Q: What does RPBE on r²SCAN geometries give for vacancy-mediated migration of vanadium in AlSc (space group Pm-3m) (substitutional on the Al site, paired with an Al vacancy, chemical potentials limited by the elemental phases or spontaneous vacancy formation, competing compounds neglected) (remark: the same calculation in r2SCAN missed its lab check; the whole cell distorts, so it may depend on the cell's size; an upper bound; diffusion in real samples may be far faster)?
A: The E_a for diffusion, equilibrium c_v, Sc-rich is 2.98 eV and the E_a for diffusion, equilibrium c_v, Al-rich is 3.84 eV.

Task: estimate the PBEsol on r²SCAN geometries result for vacancy-mediated migration of gallium in niobium nitride (NbN) (space group P-6m2) (substitutional on the N site, paired with a N vacancy, chemical potentials limited by the elemental phases or spontaneous vacancy formation, competing compounds neglected) (remark: the same calculation in r2SCAN missed its lab check; diffusion in real samples may be far faster).
Answer: E_a for diffusion, equilibrium c_v, Nb-rich 4.62 eV and E_a for diffusion, equilibrium c_v, N-rich 7.28 eV